Compound & Space group & Theory & Tuned short-range exact-exchange admixture [%] & Quadratic spread of the Wannier function used to tune the functional [Å²] \\
\hline
Rb2W2O7 & No. 14 & an optimally tuned hybrid (PBE-based) & 23.2 & 1.19 \\
In2Ga3As3S3 & Pmm2 & an optimally tuned hybrid (PBE-based) & 30.3 & 2.01 \\
ZnGa4As4S & No. 160 & an optimally tuned hybrid (PBE-based) & 29.9 & 3.27 \\
NaGeTe2 & No. 2 & an optimally tuned hybrid (PBE-based) & 37.5 & 2.92 \\
Zn2SnSe4 & No. 121 & an optimally tuned hybrid (PBE-based) & 31.3 & 2.68 \\
ordered CdTe0.75Se0.25 & No. 25 & an optimally tuned hybrid (PBE-based) & 33.5 & 3.59 \\
RbLa2CuS4 & Cmcm & an optimally tuned hybrid (PBE-based) & 33.9 & 2.36 \\
polar orthorhombic ZrO2 & - & an optimally tuned hybrid (PBE-based) & 24.1 & 1.11 \\
In2AlP3 & Cc & an optimally tuned hybrid (PBE-based) & 25.6 & 3.28 \\
orthorhombic Y2TiO5 & No. 62 & an optimally tuned hybrid (PBE-based) & 27.3 & 1.22 \\
Ruddlesden-Popper Ba2ZrO4 & No. 139 & an optimally tuned hybrid (PBE-based) & 23.4 & 1.65 \\
Ta9VO25 & No. 82 & an optimally tuned hybrid (PBE-based) & 24.7 & 1.18 \\
FeSi-type RuSi & No. 198 & an optimally tuned hybrid (PBE-based) & 4.8 & 3.82 \\
orthorhombic perovskite SrSnO3 & No. 62 & an optimally tuned hybrid (PBE-based) & 25.1 & 1.14 \\
Te2O5 & No. 4 & an optimally tuned hybrid (PBE-based) & 24.4 & 0.93 \\
ordered Mg0.5Cd0.5O & No. 166 & an optimally tuned hybrid (PBE-based) & 24.4 & 1.59 \\
stannite-type Cu2ZnSiTe4 & - & an optimally tuned hybrid (PBE-based) & 30.6 & 3.23 \\
X2-Y2SiO5 & C2/c & an optimally tuned hybrid (PBE-based) & 28.4 & 1.32 \\
Zn4O3S & I-42m & an optimally tuned hybrid (PBE-based) & 33.7 & 1.83 \\
orthorhombic ZnSiN2 & No. 33 & an optimally tuned hybrid (PBE-based) & 26.0 & 1.35 \\
Cu6As4S9 & P1 & an optimally tuned hybrid (PBE-based) & 24.6 & 0.75 \\
ZnBeTe2 & I-42d & an optimally tuned hybrid (PBE-based) & 34.7 & 3.43 \\
CsLiZnTe2 & No. 119 & an optimally tuned hybrid (PBE-based) & 34.4 & 3.28 \\
Cu2CdSiSeS3 & No. 8 & an optimally tuned hybrid (PBE-based) & 26.7 & 0.73 \\
chalcopyrite CuGaTe2 & I-42d & an optimally tuned hybrid (PBE-based) & 27.4 & 6.82 \\
β-Ga2O3 & No. 12 & an optimally tuned hybrid (PBE-based) & 27.6 & 1.04 \\
Cu2B2SeS3 & No. 5 & an optimally tuned hybrid (PBE-based) & 24.6 & 3.93 \\
InSe3 & No. 1 & an optimally tuned hybrid (PBE-based) & 31.2 & 2.09 \\
Y3CuSiSe7 & P63 & an optimally tuned hybrid (PBE-based) & 32.1 & 2.82 \\